Ag2Al intermetallic (P4/nmm, No. 129) was studied in HSE06 hybrid DFT (remark: doubtful: it includes the strain energy of another functional's geometry), where its enthalpy of formation equals 0.0 eV/atom.